Computed values

When an Al_Si center in LaPdSi [P6₃/mmc, no. 194] (substituted fraction x = 1/8) is calculated with r2SCAN meta-GGA, the substitution energy is 0.8 eV.

We ran r2SCAN meta-GGA on a neutral Va_Si center (site 1 of 2) in Cu₂Si [P-62m, no. 189] (Si-rich environment, 27 atoms per supercell) and found that its defect formation energy is 0.1 eV.

We ran GGA-PBEsol on MgScCu₂(110) [Fm-3m, no. 225] (6.7 Å thin film) and found that its density of states within about 0.2 eV of the Fermi level is 0.716 states/eV per atom.

When a Ru_Cu center in L12 PdCu₃ (substituted fraction x = 1/24) is calculated with r2SCAN meta-GGA, the lattice constant a is 3.683 Å, the mean distance from the doped site to its 12 nearest neighbours is 2.627 Å and the change in volume per atom is 0.923 %.